Calculated properties

compound, system, method, remark, result
amorphous InGaZnO4 of low density (5.53 g/cm³), "O atom (bonded to 1 In, 1 Ga and 2 Zn; 3.14 Å from the defect) at an O vacancy holding two H (charge +2; as one H on metal and a hydroxyl; the missing O was bonded to 4 In; nearest metals In at 2.3 Å, In at 2.3 Å, In at 2.3 Å, In at 2.6 Å and Ga at 3.6 Å)", r²SCAN, such values missed their lab check; a learned potential made the glass, ¹⁷O quadrupole coupling C_Q (eQV_zz/h) -3.22 MHz; EFG asymmetry parameter η 0.82
free pair of neutral helium and bromine atoms, "lowest electronic state found, relative to the separated-atom limit", scalar-relativistic ωB97M-V, not checked against measurements, interaction energy at a separation of 1.3 Å 6.030 eV; interaction energy at a separation of 1.4 Å 4.284 eV; interaction energy at a separation of 1.5 Å 3.040 eV; interaction energy at a separation of 1.6 Å 2.152 eV; interaction energy at a separation of 1.8 Å 1.064 eV; interaction energy at a separation of 2 Å 0.510 eV
CuAu-ordered GaAlAs₂, "S on the As site (S(As)), ordered compound, μi set to the pure elements", HSE, not checked against measurements, "formation energy with the Fermi level at midgap -0.34 eV; ground-state defect charge for EF − EV = Eg/2 1 e; E_f(q = +1, EF = E_VBM) -1.26 eV; E_f(q = 0, EF = E_VBM) 0.54 eV"
(1̄11) face of bare monoclinic HfO₂, "ordered monolayer of the thiol C12H26S (R-SH → RS* + H*, R = dodecyl, H* on a surface anion), molecular coverage 4.58 nm⁻², 2 per periodic cell", BEEF-vdW on rev-vdW-DF2 geometries, "not checked against measurements; protons moved, so the layer isn't quite the equation's product", "average reaction energy per adsorbate (uncoated surface and gas as reference, negative = favourable) -1.28 eV"